Calculated properties

thermal ALD of Ir on Ir(111) using CpIr(C2H4)2 and N2O, doses: 10 Pa for 2 s then 100 Pa for 10 s, with 5 s purges; a mean-field microkinetic model on rev-vdW-DF2 (worse than guessing on published processes) (remark: this model missed its lab check; the model has no sink for the precursor's carbon, so any that stays limits growth; etching; that may be false, as this functional puts deposition too far uphill; the outcome rests on a by-product's vapour pressure, which is very unsure; etching may be this functional's error); net Ir growth per cycle (400 °C) -0.16 atoms/nm²